When V2MoCu (P4/mmm, no. 123) is calculated with HSE12s, the volume per atom is 13.4 Å^3/atom.
When AgIn2PSe2 (I-4m2, no. 119) is calculated with PET-OMat-S (machine-learned potential), the volume per atom is 28.1 Å^3/atom.